DFT results

r²SCAN predicts that LiAu₃Sn₄ (space group P6₃mc) has a bulk modulus K of 72 GPa.

r²SCAN predicts that Th6N5 (space group C2/m) has a bulk modulus K of 138 GPa.

r2SCAN+rVV10 predicts that Na₂Ge₂S₅ (space group Cmcm) has a bulk modulus K of 23 GPa.

r²SCAN gives Zr₃Al₃C (space group Fd3̄m) a bulk modulus K of 135 GPa.

r2SCAN+U predicts that Ca₆YMn(BO₃)₆ (space group P1̄) has a bulk modulus K of 59 GPa.

r2SCAN+rVV10 predicts that CaCdSe₂ (space group P4̄m2) has a bulk modulus K of 44 GPa.

r²SCAN gives D024 TiPd₃ a bulk modulus K of 198 GPa.

r2SCAN+rVV10 gives MgZn₃Te₄ (space group I4̄2m) a bulk modulus K of 48 GPa.

r2SCAN+rVV10 gives BaHf₄N₆ (space group Cmcm) a bulk modulus K of 197 GPa.

r²SCAN gives Rh₂SnAs (space group P2₁/c) a bulk modulus K of 161 GPa.

r2SCAN+rVV10 predicts that NiSbAs (space group P2₁3) has a bulk modulus K of 115 GPa.

r2SCAN+rVV10 predicts that Sn₃S₂Br₂ (space group C2/m) has a bulk modulus K of 27 GPa.